Simulation summary

compound, system, functional, remark, Co 2p3/2 core-level binding energy relative to EF (calibrated against one experimental peak) [eV]
pristine cobalt (0001) substrate, "surface Co atom (bonded to 9 Co, and to Cl of the adsorbate; 0.1 Å above the adsorbate-free surface's top heavy atom; one of 10 alike) beside reacted GeCl4 (split into Ge (on Co) and 4 × Cl (on Co)), adsorption density 1.19 nm⁻²", PBEsol ΔSCF on r2SCAN+rVV10 geometries, "its lab check passed, but had no case like this; its calibration, in a metal, may not carry over; other products may be lower; about the mean of a spin-split line", 778.18
clean Si-Co-Si trilayer-terminated CoSi₂(111), "surface Co atom (bonded to 7 Si, and to O and Ru of the adsorbate; 0.7 Å below the adsorbate-free surface's top heavy atom) beside reacted RuO4 (split into O3Ru (on Co and Si) and O (on Co and Si)), adsorption density 0.91 nm⁻²", r2SCAN ΔSCF on r2SCAN+rVV10 geometries, "its lab check passed, but had no case like this; its calibration, in a metal, may not carry over; other products may be lower", 778.08